First-principles data

| Formula | Case | Theory | Intrinsic atomic orbital partial charge on zirconium [e] | Intrinsic atomic orbital charge on the hexafluoroacetylacetonate ligand [e] | q_IAO(H2O ligand) [e] | Mean IAO fragment charge per hydroxido ligand [e] | Maximum hydrogen IAO charge [e] |
|---|---|---|---|---|---|---|---|
| [Zr(C5HF6O2)(OH)3(H2O)](aq) | distorted octahedral, singlet, ligand bound by 2 carbonyl O; ligand, in any protonation state: hexafluoroacetylacetonate | ωB97M-V/SMD//B3LYP-D4 with no outer waters | 1.71 | -0.54 | 0.17 | -0.45 | 0.440 |